formula & space group & theory & magnitude of C$_Q$(Nb) [MHz] & highest pure quadrupole resonance frequency of niobium [MHz] \\
\hline
orthorhombic Ce$_2$GeNbN$_5$ & Cmc2$_1$ & r²SCAN & 38.7 & 6.45 \\